Crystal & System & Theory & Remark & Effective U of the defect [eV] \\
\hline
interstitial O in amorphous InGaZnO4 & at a site where it rests at charge 0 as a peroxide ion, with O bonded to Zn at 1.97 Å, Zn at 2.02 Å, In at 2.52 Å, and O bonded to Ga at 1.92 Å, In at 2.23 Å & HSE06 & a learned potential made the glass; not checked against measurements, and a related check on crystals missed; a single hole may be bound too weakly; one site in one model; a lower form of another sort isn't counted & -0.97 \\